Simulation summary

CuFe3O2F6 (space group P2_1/c) by PBE+U -> magnetic moment 0.00 μB/atom
LaSc2In2N5 (space group R3m) by revPBE -> CBM effective mass 0.63 m₀
ScCuFe2S4 (space group P4/mmm) by DFT-PBEsol -> average DOS within approximately ±0.2 eV of the Fermi level 0.582 states/eV per atom, degree of spin polarisation around EF 6.87 %, maximum site-projected spin moment 2.263 μ_B
InGaAl2O6 (space group R3), +1.5% uniaxial strain along [1-100] by HSE06@PBE -> computed bandgap 4.55 eV